1. Gd₂Ru₂Ir₃B₄ (Fmmm, #69): r2SCAN meta-GGA mean Bader charge on gadolinium atoms 1.66 e, mean Bader charge on ruthenium atoms -0.19 e, mean Bader charge on iridium atoms -0.91 e, mean Bader charge on boron atoms -0.05 e
2. SrNi2P2 (P4/nmm): r2SCAN meta-GGA ħω_p 4.25 eV, rms electron group velocity at EF 4.02 ×10⁵ m/s, bulk resistivity × electron mean free path 12.3 ×10⁻¹⁶ Ω m², ħω_p,min 2.90 eV, Drude plasma energy (maximum over directions) 4.79 eV, ρ × λ (best axis) 9.62 ×10⁻¹⁶ Ω m²